Simulation summary

We ran HSEsol on NaBi2TaO6 (space group R3) (-1.5% biaxial strain in the (10-10) plane) and found that its calculated minimum vertical band gap is 4.200 eV.